Calculated properties

surface reaction CCHCH$_2$CCCH$_2$CHC(ads) + O(ads) → CCHCH$_2$CCCHCHC(ads) + OH(ads) on Ir(211) by RPBE//rev-vdW-DF2 (remark: not checked against measurements) -> ΔE$_{rxn}$ (species adsorbed separately) -0.49 eV
α-quartz SiO2(0001) with 9.7 geminal silanols per nm², etch step (*O)SiF3 + PF5(g) → *OPF4 + SiF4(g) (PF5 breaking the last Si-O back bond; once the site has reacted with 1 HF), 1.44 nm² cell by HSE06-D3(BJ)//r2SCAN+rVV10 with a ωB97M-V cluster correction (remark: not checked against measurements; other bonds change too) -> reaction energy from separated reactants to separated products -0.22 eV, E(adsorbed products) − E(separated reactants) 1.76 eV
the reaction CH2C(C)O* → CH2CO* + C* on Ru(10-15) by optB88-vdW//rev-vdW-DF2 (remark: not checked against measurements) -> ΔE$_{rxn}$ (species adsorbed separately) 0.64 eV
reaction H2O* + O* → 2 OH* on Ni-terminated δ-Ni2Si(100) (axes b < a < c) by r2SCAN+rVV10//rev-vdW-DF2 (remark: not checked against measurements) -> ΔE$_{rxn}$ (species adsorbed separately) -0.44 eV
amorphous-phase Al$_2$O$_3$, reaction Al-O + H2S → Al-SH + H-O of one molecule with one Al-O bond, attack at the Al of one AlO5 unit, 1.77 Å bond taken as typical, leaving O shared by 3 Al at 127° and 130° to this bond by PBE0-D3(BJ) on r2SCAN+rVV10 geometries (remark: the same calculation in r2SCAN+rVV10 missed its lab check on reaction energies; a learned potential made the glass; other bonds change too; the search is unsure in glasses with a metal; the molecule falls apart with no barrier; the attacked bond doesn't fully break; includes a lasting rearrangement of the glass) -> energy of reaction from the separated gas molecule and glass, negative when energetically favored 3.17 eV
W(110) (clean surface), reaction MoOCl4 → MoOCl3* + Cl* at a full inhibitor layer of pyridine (bound by pyridine → C5H4N* + ½ H2; 4.7 per nm²), 1.48 nm² periodic slab model by rev-vdW-DF2//r2SCAN+rVV10 (remark: not checked against measurements; the inhibitors move aside, over an unknown barrier) -> reaction energy from the separated reactants to the adsorbed products -1.05 eV
bare Mo(110), reaction Mo(PhEt)2 → C16H19Mo* + H* (by C-H scission; Mo(PhEt)2 = bis(ethylbenzene)molybdenum), 1.12 nm² cell by r2SCAN+rVV10 (remark: not checked against measurements; a structure isn't fully relaxed) -> ΔE$_r$ for forming the adsorbed products from the non-interacting reactants, with the surface annealed -5.02 eV
elementary step COOH* → CO$_2$* + H* at the Al/Co-terminated (110) surface of CoAl by r2SCAN+rVV10//rev-vdW-DF2 (remark: not checked against measurements; the slab's lower magnetic state isn't used) -> ΔE$_{rxn}$ (species adsorbed separately) -0.42 eV
SiClF$_3$* dissociation to SiClF$_2$* and F* on C54-phase TiSi$_2$(131) with mixed Si/Ti termination (indexed with a < b < c) by r2SCAN+rVV10//rev-vdW-DF2 (remark: not checked against measurements) -> ΔE$_{rxn}$ (species adsorbed separately) -1.79 eV
cyclo[C(CH$_2$CH$_3$)(O)CHCHCHCH]_ads → cyclo[C(CH$_2$CH$_3$)(O)CHCCHCH]_ads + H_ads at the rhodium (211) surface by r2SCAN+rVV10//rev-vdW-DF2 (remark: not checked against measurements; the slab's lower magnetic state isn't used) -> ΔE$_{rxn}$ (species adsorbed separately) 0.05 eV
Si(001)-(2×1) with SB steps having rebonded edges and H passivation away from the reaction site, reaction SnCl4(g) → SnCl3* + Cl* (dissociative adsorption) at two neighbouring rebonded atoms at a step's foot (bare Si and bare Si), 4.73 nm² simulation cell by HSE06-D3(BJ)//r2SCAN+rVV10 (remark: not checked against measurements) -> energy of reaction, from isolated reactants to product -3.74 eV
clean Si(001)-(2×1) apart from the reaction site, reaction F* + H* → HF(g) (recombinative desorption) at neighbouring atoms of two dimers in one row (Ge-F and Ge-H), 2.36 nm² simulation cell by RPBE//r2SCAN+rVV10 (remark: not checked against measurements; a state with two lone dangling bonds may have a lower, spin-polarized form) -> reaction energy to the separated products 0.79 eV, reaction energy to the adsorbed products, before desorption 0.74 eV, desorption energy of the gaseous product 0.05 eV
the reaction tmm* → CH2CCH2* + CH2* on Cu(111), tmm: trimethylenemethane by optB88-vdW//rev-vdW-DF2 (remark: not checked against measurements) -> ΔE$_{rxn}$ (species adsorbed separately) 1.94 eV
elementary step AlH$_3$Cl* → AlH$_2$Cl* + H* at the Al/Ir-terminated (110) surface of IrAl by rev-vdW-DF2 (remark: this method puts whole depositions too far uphill; a bond is so stretched that an adsorbate may be little more than its pieces) -> ΔE$_{rxn}$ (species adsorbed separately) -0.62 eV
CH$_3$C(O)CHCCH$_2$(ads) → CH$_3$CO(ads) + CH$_2$CCH(ads) on IrSi(011) with Si termination, axes b < a < c by r2SCAN+rVV10//rev-vdW-DF2 (remark: not checked against measurements) -> ΔE$_{rxn}$ (species adsorbed separately) -0.10 eV
β-Si3N4(0001) with 6.0 NH2 and 6.0 NH per nm², reaction N-TaCl4* + NH3 → N-TaCl3(NH2)* + HCl (co-reactant's ligand exchange; following N-H* + TaCl5 → N-TaCl4* + HCl; the grafted Ta is bonded to one N of the surface; one surface proton has also moved), 1.50 nm² cell by rev-vdW-DF2//r2SCAN+rVV10 (remark: not checked against measurements; other bonds change too) -> reaction energy from separated reactants to separated products 0.90 eV, reaction energy to the adsorbed product state, referenced to the separated reactants, before desorption 0.07 eV, desorption energy of the gaseous product 0.83 eV